Computed values

- stishovite (silicon dioxide) [#136], (110) surface, 5.9 Å thick film: DFT-PBE ionization potential (IP) 7.98 eV; vs measured: SiO2 (amorphous): ionisation energy = 9.4 eV